{"formula": "slab model of the tetragonal ZrO2 (110) surface (P42/nmc, free-standing, 6 cation layers)", "case": "indexing cell: 3.6 × 3.6 × 5.2 Å, surface substitution: O → 2 F, count on each face: 2 per 26 Å² cell", "xc": "r2SCAN on r2SCAN+rVV10 geometries", "remark": "not checked against measurements; it may have no barrier to the lower form; only metastable", "specific surface energy (mean of both faces, relative to the crystal and free HF and H2O at 0 K) [J/m^2]": -1.47, "E − E_ref (ref.: bulk monoclinic P21/c with isolated HF and H2O at 0 K) [meV per cation]": -324.9, "E_sub per substitution of 2 F for one O on the pristine slab, using HF and producing H2O (negative when energetically favoured) [eV]": -2.761, "abs. face-to-face vacuum-level offset [eV]": 0.12}